DFT results

crystal	symmetry	case	theory	median velocity of phonons carrying heat along the best-conducting direction [km s⁻¹]	median τ of heat-carrying phonons along the κ_max direction [ps]
monoclinic NbRbOBr4	C2	temperature: 300 K	r2SCAN+rVV10	2.0	2.2
rhombohedral RhGeTe3	R-3	temperature: 300 K	r2SCAN+rVV10	1.9	74